Simulation summary

Crystal  Space group  Method  Computed VBM–CBM gap [eV]
Ca1 Sn1 Te2  Cmcm  HSE06+D3  0.3
Li8 O6 Th1  R-3  HSE  6.0
As4S5  P21/m  HSE  2.5
Mg11Al2O2(NH)2(CN2)9Cl2  P-3m1  HSE  0.6